First-principles data

## an SnS-type monolayer of GeS, at +4% biaxial strain, uniform polarization reversal at fixed lattice
DFT-PBEsol results
remark: not checked against measurements
energy barrier for polarization reversal: 143.65 meV per 4-atom cell

## Al(CH3CH(CH2)CH3)3F* → Al(CH3CH(CH2)CH3)3* + F* on the Al-terminated Al3Ti(110) surface
harmonic transition-state theory on optB88-vdW//rev-vdW-DF2 results
remark: the same calculation in rev-vdW-DF2 missed its lab check on barriers; only an estimate, as no saddle converged
200 °C forward rate constant, log10(k/s⁻¹): 4.8
300 °C forward rate constant, log10(k/s⁻¹): 6.3
400 °C forward rate constant, log10(k/s⁻¹): 7.4
log10 of the reverse rate coefficient in s⁻¹ per surface site at 300 °C, for unit coverages of the reacting species: 12.5